Calculated properties

beta-TaNO ((010) in-plane biaxial strain of -0.8%) was studied in r²SCAN+D3(BJ)-ATM+SOC, where its elastic strain energy equals 2.206 meV per atom and its average in-plane normal stress (+ tensile, − compressive) equals -4.184 GPa.

Within PET-OMAD-S (machine-learned potential), AgAlS2 (silver aluminum sulfide) [#156] ((10-10) biaxial strain, ε∥ = +1%, ε⊥ = 0) is found to have an elastic strain energy of 2.316 meV per atom and an average in-plane normal stress (+ tensile, − compressive) of 2.037 GPa.

brookite (titanium dioxide) (-0.8% uniaxial deformation along [001]) was studied in PET-OMat-S+D3(BJ) (machine-learned potential), where its elastic strain energy equals 0.460 meV per atom and its applied uniaxial stress (σ > 0 for tension) equals -1.577 GPa.

Within PBEsol+D3(BJ), the beryllium cadmium telluride BeCd2Te3 [#156] ((0001) biaxial strain, ε∥ = +2.4%, ε⊥ = 0) is found to have an elastic strain energy of 9.960 meV per atom and an average in-plane normal stress (+ tensile, − compressive) of 2.317 GPa.